Computed values

- InGaZnO4 quenched into the amorphous state at 3 K ps⁻¹, Ga atom (bonded to 4 O; 3.81 Å from the defect) at an O vacancy holding one H (charge +1; as H on metal; the missing O was bonded to 3 In; nearest metals In at 2.1 Å, In at 2.1 Å, In at 2.2 Å, Zn at 2.9 Å and Ga at 3.4 Å): HSE06 on r²SCAN geometries (remark: such values missed their lab check; a learned potential made the glass) nuclear quadrupole coupling constant C_Q of ⁷¹Ga -18.7 MHz